r2SCAN predicts that extra O atom at an interstitial site near the amorphous HfO2/amorphous InGa3Zn2O8 interface (at a depth of 4.1 Å in amorphous HfO2 from interface 2, bonded to 2 Hf + 1 O for q = 0 and to 5 Hf for q = -2) (remark: one site in one model; not converged with the cell's size; its depth differs with its charge; the same calculation in HSE06 missed its lab check) has a U_eff = E(q+1) + E(q−1) − 2E(q) at q = -1 of -0.35 eV.